{"compound": "regular As-As bond with added 2 F near the interface of Al2O3 on As-terminated In0.5Ga0.5As(001)", "system": "1.2 Å into the In0.5Ga0.5As from interface 1, the upper As-terminated (001) face of In0.5Ga0.5As against Al2O3", "method": "r2SCAN meta-GGA", "remark": "one site in one model; the passivant doesn't stay bonded at the defect; the defect moves or rebonds away from this site; includes a wider rearrangement of the stack; not checked against measurements", "binding energy (positive if bound) relative to 2 separate atoms of interstitial F 8.6 Å into the In0.5Ga0.5As (Fermi level at the VBM of In0.5Ga0.5As) [eV]": 3.62, "binding energy (positive if bound) relative to 2 separate atoms of interstitial F 8.6 Å into the In0.5Ga0.5As (Fermi level at mid-gap of In0.5Ga0.5As) [eV]": 3.43, "binding energy (positive if bound) relative to 2 separate atoms of interstitial F 8.6 Å into the In0.5Ga0.5As (Fermi level at the CBM of In0.5Ga0.5As) [eV]": 3.24}